Computed values

the reaction Ta(CH3O)(NH)* → Ta(CH3OH)N* on N-terminated ε-TaN(10-11)
functional: harmonic transition-state theory on rev-vdW-DF2
remark: this method missed its lab check on barriers
log10 of the forward rate constant in s⁻¹ at 200 °C: -7.4
log10 of the forward rate constant in s⁻¹ at 300 °C: -4.0
log10 of the forward rate constant in s⁻¹ at 400 °C: -1.6
log10 of the reverse rate constant in s⁻¹ at 300 °C: 7.9

cyclo[CCCHCHCH]* → CCHCHCHC* on Rh(211)
functional: harmonic transition-state theory on optB88-vdW//rev-vdW-DF2
remark: the same calculation in rev-vdW-DF2 missed its lab check on barriers
log10 of the forward rate constant in s⁻¹ at 200 °C: 8.6
log10 of the forward rate constant in s⁻¹ at 300 °C: 9.4
log10 of the forward rate constant in s⁻¹ at 400 °C: 10.0
log10 of the reverse rate constant in s⁻¹ at 300 °C: 0.6

CH3CH2CHC* → CH3CHCHC* + H* on the Sc/Si-terminated ScSi(010) surface (lattice constants c < a < b)
functional: harmonic transition-state theory on r²SCAN+rVV10//rev-vdW-DF2
remark: the same calculation in rev-vdW-DF2 missed its lab check on barriers; the program warned about an electronic state
log10 of the forward rate constant in s⁻¹ at 200 °C: 4.9
log10 of the forward rate constant in s⁻¹ at 300 °C: 6.3
log10 of the forward rate constant in s⁻¹ at 400 °C: 7.4
base-10 logarithm of the per-site reverse rate constant in s⁻¹ at 300 °C and unit coverages: 4.8

the reaction O2* → 2 O* on Ir(111) precovered with 1.9 (MeCp) per nm², 1.61 nm² cell
functional: harmonic transition-state theory on optB88-vdW//rev-vdW-DF2
remark: the same calculation in rev-vdW-DF2 missed its lab check on clean surfaces' barriers
log10 of the forward rate constant in s⁻¹ at 200 °C: 12.5
log10 of the forward rate constant in s⁻¹ at 300 °C: 12.6
log10 of the forward rate constant in s⁻¹ at 400 °C: 12.7
base-10 logarithm of the per-site reverse rate constant in s⁻¹ at 300 °C and unit coverages: -6.9

reaction Ru(C6H6)(chd)* → Ru(C6H6)* + chd* on Al-terminated RuAl(100), chd: 1,3-cyclohexadiene
functional: harmonic transition-state theory on r²SCAN+rVV10//rev-vdW-DF2
remark: the same calculation in rev-vdW-DF2 missed its lab check on barriers; a lower path, on which other bonds change too, may exist; a much lower path may exist; no saddle, and the path may rise further
log10 of the forward rate constant in s⁻¹ at 200 °C: -25.0
log10 of the forward rate constant in s⁻¹ at 300 °C: -18.5
log10 of the forward rate constant in s⁻¹ at 400 °C: -13.9
base-10 logarithm of the per-site reverse rate constant in s⁻¹ at 300 °C and unit coverages: -40.1
reactive sticking coefficient at 300 °C (log10): -30.2

cyclo[CH(CH2CH3)CH2CH2CH2CH2]* → cyclo[C(CH2CH3)CH2CH2CH2CH2]* + H* on Ru/Si-terminated CsCl-type RuSi(110)
functional: harmonic transition-state theory on rev-vdW-DF2
remark: this method missed its lab check on barriers
log10 of the forward rate constant in s⁻¹ at 200 °C: -1.3
log10 of the forward rate constant in s⁻¹ at 300 °C: 1.1
log10 of the forward rate constant in s⁻¹ at 400 °C: 2.7
base-10 logarithm of the per-site reverse rate constant in s⁻¹ at 300 °C and unit coverages: 6.7
reactive sticking coefficient at 300 °C (log10): -9.7

the reaction SiHCl3* → SiHCl2* + Cl* on Si-terminated TiSi(210) (axes b < c < a)
functional: harmonic transition-state theory on RPBE//rev-vdW-DF2
remark: the barrier may be too low, as DFT didn't follow the whole path
log10 of the forward rate constant in s⁻¹ at 200 °C: 10.3
log10 of the forward rate constant in s⁻¹ at 300 °C: 10.7
log10 of the forward rate constant in s⁻¹ at 400 °C: 11.0
base-10 logarithm of the per-site reverse rate constant in s⁻¹ at 300 °C and unit coverages: 4.9
reactive sticking coefficient at 300 °C (log10): -4.5

dissociation of adsorbed ZnI2 into adsorbed ZnI and I on Mo(110)
functional: harmonic transition-state theory on optB88-vdW//rev-vdW-DF2
remark: the same calculation in rev-vdW-DF2 missed its lab check on barriers; a bond is so stretched that an adsorbate may be little more than its pieces; the barrier may be far too high, as the path may not begin at the reactant's lowest pose; the path may not begin at the reactant's pose; no saddle, as the path falls straight to the products
log10 of the forward rate constant in s⁻¹ at 200 °C: 4.5
log10 of the forward rate constant in s⁻¹ at 300 °C: 5.8
log10 of the forward rate constant in s⁻¹ at 400 °C: 6.7
base-10 logarithm of the per-site reverse rate constant in s⁻¹ at 300 °C and unit coverages: 2.3

reaction Ru(EtCp)(dmpd)* + H* → Ru(dmpd)* + EtCpH* on Ru(0001), EtCpH: 1-ethylcyclopentadiene, dmpd: 2,4-dimethylpentadienyl
functional: harmonic transition-state theory on RPBE//rev-vdW-DF2
remark: an adsorbed state has a lower form, perhaps behind a barrier; the path may rise further; only an estimate, as no saddle converged
log10 of the forward rate constant in s⁻¹ at 200 °C, per site at unit coverages: -2.3
log10 of the forward rate constant in s⁻¹ at 300 °C, per site at unit coverages: 0.0
log10 of the forward rate constant in s⁻¹ at 400 °C, per site at unit coverages: 1.7

the reaction Al(hfac)I2* → AlI2* + hfac* on Al-terminated θ-CuAl2(001), hfac: hexafluoroacetylacetonate
functional: harmonic transition-state theory on optB88-vdW//rev-vdW-DF2
remark: the same calculation in rev-vdW-DF2 missed its lab check on barriers; an adsorbate has partly split
log10 of the forward rate constant in s⁻¹ at 200 °C: 5.9
log10 of the forward rate constant in s⁻¹ at 300 °C: 7.1
log10 of the forward rate constant in s⁻¹ at 400 °C: 8.0

SiF3N(CH3)2* → N(CH3)2* + SiF3* on the Si-terminated (10-11) surface of hexagonal MoSi2
functional: harmonic transition-state theory on r²SCAN+rVV10//rev-vdW-DF2
remark: the same calculation in rev-vdW-DF2 missed its lab check on barriers; the saddle is mainly another motion than the bond's breaking
log10 of the forward rate constant in s⁻¹ at 200 °C: 6.1
log10 of the forward rate constant in s⁻¹ at 300 °C: 6.9
log10 of the forward rate constant in s⁻¹ at 400 °C: 7.5
base-10 logarithm of the per-site reverse rate constant in s⁻¹ at 300 °C and unit coverages: 2.4
reactive sticking coefficient at 300 °C (log10): -5.7

Co(CH3N(CH3)CH2CHN(CH3)CH3)* → Co* + CH3N(CH3)CH2CHN(CH3)CH3* over the Al/Co-terminated CoAl (110) surface
functional: harmonic transition-state theory on r²SCAN+rVV10//rev-vdW-DF2
remark: the same calculation in rev-vdW-DF2 missed its lab check on barriers; the energy of spin polarization is rev-vdW-DF2's; may be too high, as its change with spin is borrowed; the slab's lower magnetic state isn't used
log10 of the forward rate constant in s⁻¹ at 200 °C: -2.8
log10 of the forward rate constant in s⁻¹ at 300 °C: -0.2
log10 of the forward rate constant in s⁻¹ at 400 °C: 1.5